Simulation summary

Al3Co2Cu3NiZn3 (Cmm2) / r²SCAN / mean interatomic distance between cobalt and its 8 nearest neighbouring atoms 2.472 Å
Co5Gd2IrPt4 (Immm) / GGA-PBEsol / mean interatomic distance between cobalt and its 8 nearest neighbouring atoms 2.537 Å